First-principles data

crystal  symmetry  functional  width of the hyperbolic region [eV]  average interband contribution to Im(ε) in the 800–2500 nm range
Y2MgPt4Si3  P-4m2  r2SCAN  0.00  31
Ca6RhAg5  Cmmm  r2SCAN  0.00  21
Mg3Pd2Ga7  R-3m  r2SCAN  0.00  66
Ti2AuZn  Pmmm  r2SCAN  0.00  33
Ti4Nb2Mo  P-1  r2SCAN  0.00  60
TiNb3Mo  Cm  r2SCAN  0.00  64
Cu4Zn5Ga  C2/m  r2SCAN  0.00  51
Sn2AsTe  R-3m  r2SCAN+rVV10  0.03  18
Ag2Al  Cm  r2SCAN  0.00  36
Ca2Rh3Al  R-3m  r2SCAN  0.00  41
CoCu  R-3m  r2SCAN  0.00  56
VMo7  R-3m  r2SCAN  0.00  28
SrCa2Pt2  P4/mbm  r2SCAN  0.00  28
ZnIn  P63/mmc  r2SCAN  0.00  60
LaCu6In6  Immm  r2SCAN  0.00  39
Sr3Mg7Zn4  C2/m  r2SCAN  0.00  50
Ba3Ag2Al7  R-3m  r2SCAN  0.00  37
Ta2V3Si  P63/mmc  r2SCAN  0.00  45
Y3Ir2Ga  P4/mmm  r2SCAN  0.00  37
CaMg2Zn  P4/nmm  r2SCAN  0.00  44
Cu9Ga2Al  P4/mmm  r2SCAN  0.00  9.5
Ba2In17  R-3m  r2SCAN  0.00  90
NiCu2  Pnma  r2SCAN  0.00  53
FeRh2  P-3m1  r2SCAN  0.00  72